## aqueous-phase conversion of [Cu(C2H8N2)(H2O)]⁺ to [Cu(C2H8N2)(OH)] with release of H⁺, ligand, in any protonation state: ethylenediamine
ωB97M-V/SMD//B3LYP-D4 with 12 explicit outer waters results
remark: this method missed its lab check; the method's mean absolute error on like measurements is 1.6 log units
pKa value at 25 °C: 8.4
standard-state reaction Gibbs free energy (25 °C): 47.8 kJ/mol

## gaseous GaEt2, name: diethylgallium
ωB97M-V//ωB97X-D3(BJ) results
proportion of Ga 4p character in the extra electron's orbital in the optimised anion structure: 37 %
proportion of Ga 4s character in the extra electron's orbital in the optimised anion structure: 27 %
proportion of C 2p character in the extra electron's orbital in the optimised anion structure: 18 %
proportion of H 1s character in the extra electron's orbital in the optimised anion structure: 6 %
proportion of C 2s character in the extra electron's orbital in the optimised anion structure: 4 %
proportion of the added electron's orbital lying outside the occupied shells of the free atoms at the optimized anion geometry: 8 %